DFT results

Compound, Symmetry, System, Method, Remark, Result
Co3RuNi2Ga6, I4mm, -, PET-OMat-S (machine-learned potential), doubtful: the cell and its end members may not have kept one structure, energy of mixing from Co2NiGa3 and Ru2NiGa3 in the P4/mmm structure 0.867 meV/atom
orthorhombic V₂O₅, "Pmmn, no. 59", "Sb incorporated on the vanadium sublattice (Sb_V), substitution level 1/8", DFT-r2SCAN, doubtful: it includes the strain energy of another functional's geometry, substitution energy 4.7 eV
Ti2InN, P63/mmc, "Be substituting for In, 1 in 8", PBEsol+U+SOC, -, density of states within about 0.4 eV of the Fermi level 0.498 states/eV per atom
CaYPt₂ intermetallic, "P4/mmm, no. 123", -, DFT-r2SCAN, -, formation energy -1.2 eV per atom
Hf2GaAl3, R-3m, "Mn substituting for Hf, 1 in 8", PBEsol+SOC, -, "density of states within about 0.4 eV of the Fermi level 0.392 states/eV per atom; net spin moment of the cell 2.805 μB; largest spin moment on one atom 3.231 μB; largest orbital moment on one atom, in size 0.058 μB"
TaWS₃Te, "Cm, no. 8", -, rVV10, -, volume 21 Å³ per atom
In3Ti2SnO6, C2/m, -, MACE-MPA-0 (machine-learned potential), -, volume 16 Å³ per atom
calcium manganese iron silicide CaMnFeSi₂, "I4̄m2, no. 119", -, MACE-MPA-0 (machine-learned potential), -, volume 16 Å³ per atom
gallium aluminum phosphide GaAl₆P₇, "R3, no. 146", "neutral Al-site vacancy (V_Al) (site 2 of 2), 28-atom supercell", r2SCAN0, doubtful, calculated widest gap near the Fermi level 1.818 eV
Sc3Mn2IrGe3, Amm2, -, N12, -, magnetic moment 0.4 μB per atom
Ta₃Nb₄ intermetallic, "I4/mmm, no. 139", -, DFT-PBEsol, -, density of states within about 0.2 eV of the Fermi level 1.417 states/eV per atom; shear modulus (Hill average) 50.05 GPa; Young's modulus (Hill average) 138.2 GPa; elastic constant C11 277.7 GPa; elastic constant C12 152.2 GPa; elastic constant C13 150.2 GPa
magnesium cadmium tin oxide MgCd₃Sn₂O₆, "Pm, no. 6", "neutral Sn-site vacancy (V_Sn) (site 1 of 2), 24-atom cell, chemical potentials of the pure elements", DFT-r2SCAN, doubtful: it includes the strain energy of another functional's geometry, formation energy 3.5 eV
magnesium cadmium zinc oxide MgCd₂ZnO₄, "Cm, no. 8", "neutral Cd-site vacancy (V_Cd) (site 4 of 4), 32-atom cell, chemical potentials of the pure elements", DFT-r2SCAN, -, formation energy 5.4 eV
V2CoPd, P4/mmm, -, DFT-HSE06, doubtful: it includes the strain energy of another functional's geometry, formation energy 0.0 eV per atom
yttrium aluminum gallium oxide Y₄AlGa₃O₁₂, "P1̄, no. 2", -, SCAN0, doubtful: it includes the strain energy of another functional's geometry, energy of mixing from YGaO3 and YAlO3 in the Pnma structure 4.407 meV/atom
Co2Pt4Ni3, C2/m, "(100) surface, 12.2 Å film", HISS, -, density of states within about 0.2 eV of the Fermi level 0.271 states/eV per atom; spin polarisation near the Fermi level -10.86 %; largest spin moment on one atom 2.570 μB